CaPdP2O6 (space group R3) / r2SCAN / formation enthalpy -2.04 eV per atom
Sr3SeTe2 (space group C2/m) / r2SCAN / lattice constant a 8.027 Å / b lattice parameter 4.636 Å / c-axis length 11.39 Å / crystallographic density Dx 4.679 g/cm3 / mean nearest-neighbor separation 3.260 Å / Se–neighbour distance averaged over the 6 closest atoms 3.196 Å
NbW (space group Cmmm) / PBEsol / volume 16.4 Å³/atom
TiPdNiGa (space group F-43m), cell parameters taken from TiPdNiAl / HSE06 (remark: without LO-TO splitting) / highest phonon wavenumber at q = 0 (without LO–TO splitting) 230 cm^-1
MgHg4S3Te2 (space group I-4m2) / PET-OMat-S (machine-learned potential) / bulk modulus B 42 GPa
TaNb2P5 (space group Cmc2_1) / r2SCAN / formation enthalpy -0.40 eV per atom
FeZn (space group Pm-3m) / r2SCAN (remark: without LO-TO splitting) / highest phonon wavenumber at q = 0 (without LO–TO splitting) 249 cm^-1
VWNbRu (space group F-43m), cell parameters taken from VWMoRu / HSE06 / calculated band gap Eg 0.00 eV
B2NP (space group P-4m2) / GFN1-xTB (tight binding) (remark: without LO-TO splitting) / highest phonon wavenumber at q = 0 (without LO–TO splitting) 909 cm^-1
hexagonal InGaO3 (space group P6_3/mmc), uniaxially strained by -2.25% along [11-20], zero transverse strain / PBEsol / lowest Γ-point phonon frequency excluding acoustic modes (imaginary reported as negative) 81.88 cm^-1 / average high-frequency dielectric constant 4.507 / directionally averaged long-wavelength refractive index 2.123
WTiSi2 (space group P2_1/m) / r2SCAN / electron-phonon coupling strength λ 0.544 / electron mean free path (EMFP) at 300 K 3.681 nm
C11b Ti2Pd, uniaxially strained by -2.25% along [100], zero transverse strain / PBEsol / lowest Γ-point phonon frequency excluding acoustic modes (imaginary reported as negative) 164.0 cm^-1